orthorhombic AgCuAs₂Te₂ [Pmn2₁, #31]
functional: PBE
E_form: -0.02 eV atom⁻¹

orthorhombic Sc₂TaNbO₈ [Immm, #71]
functional: RPBE
remark: doubtful: it includes the strain energy of another functional's geometry
E_form: -2.91 eV atom⁻¹

monoclinic hafnium oxide, (010)-oriented surface, film thickness 10.4 Å
functional: PBEsol
mean NN distance: 2.025 angstrom
separation of the film's two opposite outermost atomic planes: 9.347 angstrom
closest atom–atom distance: 1.911 angstrom

Ta3Fe [Fm-3m]
functional: PET-OMat-S (machine-learned potential)
cell volume per atom: 16.2 Å³/atom

monoclinic Te₂Se [C2, #5]
functional: r2SCAN+D3(BJ)
maximum zone-centre phonon frequency ω_max of the modelled cell: 185.6 1/cm
mixing energy relative to Te and Se in the P3121 structure: -18.31 meV/atom

alpha-tin monoxide, neutral Sn vacancy (VSn), 32 atoms/cell
functional: LDA
DOS near EF (about ±0.4 eV): 0.111 states/eV per atom

WMoGe2Si2 [C2/m], (100) surface, 4.0 Å film
functional: PBE
γ_surf: 1.68 J/m2

monoclinic ZnSiO₃ (zinc metasilicate) [C2/m, #12], (100)-oriented surface, film thickness 14.9 Å
functional: revPBE
ionisation energy: 6.13 eV